Simulation summary

According to PBEsol+SOC, CaCuFeGe₂ (I4̄m2, #119) (remark: not the ground state) has a N(E) within ~0.2 eV of E_F of 0.694 states/eV per atom, a maximum site-projected spin moment of 2.009 Bohr magnetons and a maximum magnitude of the site-projected orbital moment of 0.069 Bohr magnetons. According to mBEEF, V₃Ga₃Al₂ (Pmmm, #47) has a computed band gap of 0.00 eV.